Computed values

At the transition-state theory on rev-vdW-DF2//r²SCAN+rVV10 level, the reaction Ru(chd)(CO)3 → Ru(chd)(CO)2* + CO* (Ru(chd)(CO)3 = tricarbonyl(1,3-cyclohexadiene)ruthenium) at a full inhibitor layer of butanethiol (bound by BuSH → C4H9S* + ½ H2; 6.1 per nm²), less one molecule per cell, on clean copper (111) surface (1.48 nm² cell, gas at 10 Pa) (remark: not checked against measurements; with estimated vibrations) shows a log10(k/s⁻¹) from the adsorbed state at 250 °C of -14.8.
According to transition-state theory on rev-vdW-DF2//r²SCAN+rVV10, the reaction Hf(NMe2)4 → Hf(NMe2)3* + NMe2* (Hf(NMe2)4 = tetrakis(dimethylamido)hafnium) at a full inhibitor layer of 3-hexyne (bound by hexyne + H* → C6H11*; 2.7 per nm²), less one molecule per cell, on a-MoO3 surface (4.1 OH nm⁻²) representing the native oxide of molybdenum (1.46 nm² cell, gas at 10 Pa) (remark: not checked against measurements; a surface atom is drawn up, over an unknown barrier; from a constrained structure, not a true saddle; one patch of a glass that a learned potential made; with estimated vibrations) has a log10(k/s⁻¹) from the adsorbed state at 250 °C of 8.3.
According to transition-state theory on rev-vdW-DF2//r²SCAN+rVV10, the reaction O-H* + RuCpEt(CO)2 → O-Ru(C5H5)(CO)2* + C2H6 (RuCpEt(CO)2 = dicarbonyl(cyclopentadienyl)(ethyl)ruthenium) on wurtzite CoO(0001) with 5.7 bridging OH per nm² (a model of native cobalt oxide) (1.40 nm² cell, gas at 10 Pa) (remark: this method missed its lab check on sticking probabilities; this method nearly closes the oxide's gap; with estimated vibrations) has a log10(k/s⁻¹) from the adsorbed state at 250 °C of -3.1.
At the transition-state theory on optB88-vdW//r²SCAN+rVV10 level, the reaction O-H* + MoO2Cl2 → O-MoO2Cl* + HCl at a full inhibitor layer of aniline (bound by aniline + NH2* → C6H6N* + NH3; 3.8 per nm²) on amine-functionalized monoclinic HfO2(001) bearing 3.8 bridging NH2 and 3.8 bridging OH groups per square nanometer (1.06 nm² cell, gas at 10 Pa) (remark: not checked against measurements; from a constrained structure, not a true saddle; the slab has a lower form; with estimated vibrations) shows a log10(k/s⁻¹) from the adsorbed state at 400 °C of -1.4.
According to transition-state theory on r²SCAN+rVV10, the reaction [C5H4N]* + HfCl4 → Cl* + [C5H4N]HfCl3* at a full inhibitor layer of pyridine (bound by pyridine → C5H4N* + H*; 3.8 per nm²), less one molecule per cell, on clean C54-TiSi2(001) (1.57 nm² cell, gas at 10 Pa) (remark: not checked against measurements; a lower path may exist; from a constrained structure, not a true saddle; the slab has a lower form; the top may be a constrained point on the way into the layer; with estimated vibrations) has a log10(k/s⁻¹) from the adsorbed state at 250 °C of -6.0.
At the transition-state theory on rev-vdW-DF2//r²SCAN+rVV10 level, the reaction Mo(CO)6 → Mo(CO)5* + CO at a full inhibitor layer of octylphosphonic acid (bound by OctPO3H2 + OH* → PC8H18O3* + H2O; 4.1 per nm²), less one molecule per cell, on amorphous SiO2 with 4.1 OH per nm² (1.45 nm² cell, gas at 10 Pa) (remark: not checked against measurements; an unconfirmed saddle; one patch of a glass that a learned potential made; the reference layer relaxed to a lower form; the slab has a lower form; with estimated vibrations) shows a log10(k/s⁻¹) from the adsorbed state at 250 °C of -8.1.
According to transition-state theory on rev-vdW-DF2//r²SCAN+rVV10, the reaction [C6H5N]H* + Mo(NMe2)4 → [C6H5N]Mo(NMe2)3* + HNMe2 (Mo(NMe2)4 = tetrakis(dimethylamido)molybdenum) at a full inhibitor layer of aniline (bound by aniline → C6H6N* + ½ H2; 2.7 per nm²) on clean tungsten (110) surface (1.48 nm² cell, gas at 10 Pa) (remark: not checked against measurements; with estimated vibrations) has a log10(k/s⁻¹) from the adsorbed state at 250 °C of -4.4.
At the transition-state theory on optB88-vdW//r²SCAN+rVV10 level, the reaction InMe3 → InMe2* + Me* (InMe3 = trimethylindium) at a full inhibitor layer of aniline (bound by aniline → C6H6N* + ½ H2; 4.5 per nm²), less one molecule per cell, on bare TiN(100) slab (1.78 nm² cell, gas at 10 Pa) (remark: not checked against measurements; its electronic state is in doubt; with estimated vibrations) shows a log10(k/s⁻¹) from the adsorbed state at 250 °C of 2.8.
According to transition-state theory on optB88-vdW//r²SCAN+rVV10, the reaction N-H* + Ru(dmbd)(CO)3 → N-Ru(CO)3(dmbd·H)* (Ru(dmbd)(CO)3 = tricarbonyl(2,3-dimethylbutadiene)ruthenium) on amorphous Si2N2O functionalized with NH2 at 1.7/nm², OH at 3.4/nm² and NH at 3.4/nm² (1.18 nm² cell, gas at 10 Pa) (remark: r2SCAN+rVV10 missed its lab check on sticking probabilities; a lower path may exist; its edge-sharing tetrahedra may be unusually reactive; one patch of a glass that a learned potential made; the slab has a lower form; with estimated vibrations) has a log10(k/s⁻¹) from the adsorbed state at 250 °C of -5.0.
According to transition-state theory on optB88-vdW//r²SCAN+rVV10, the reaction Rh(acac)3 → Rh(acac)2* + acac* (Rh(acac)3 = tris(acetylacetonato)rhodium) on clean ruthenium (0001) surface (1.57 nm² cell, gas at 10 Pa) (remark: r2SCAN+rVV10 missed its lab check on sticking probabilities; crowded by its periodic images; from a constrained structure, not a true saddle; the adsorbed molecule has a nearly broken bond; with estimated vibrations) has a log10(k/s⁻¹) from the adsorbed state at 250 °C of 4.7.
At the transition-state theory on rev-vdW-DF2//r²SCAN+rVV10 level, the reaction HfCl4 → HfCl3* + Cl* at a full inhibitor layer of (dimethylamino)trimethylsilane (bound by SiMe3(NMe2) → SiC5H14N* + ½ H2; 2.0 per nm²) on clean rhodium (111) surface (0.99 nm² cell, gas at 10 Pa) (remark: not checked against measurements; from a constrained structure, not a true saddle; its electronic state is in doubt; r2SCAN+rVV10's magnetism here may be an artefact; the inhibitors move aside, over an unknown barrier; the rate leaves out the wait in a deeper state, so may be far too fast; the top may be a constrained point on the way into the layer; with estimated vibrations) shows a log10(k/s⁻¹) from the adsorbed state at 250 °C of 5.7.
According to transition-state theory on ωB97M-V//r²SCAN+rVV10, the reaction N-H* + Ru(EtCp)2 → N-Ru(EtCp)* + EtCpH (Ru(EtCp)2 = bis(ethylcyclopentadienyl)ruthenium) on β-Si3N4(0001) with 6.0 Si-H and 6.0 NH per nm² (1.50 nm² cell, gas at 10 Pa) (remark: r2SCAN+rVV10 missed its lab check on sticking probabilities; with estimated vibrations) has a log10(k/s⁻¹) from the adsorbed state at 250 °C of -20.7.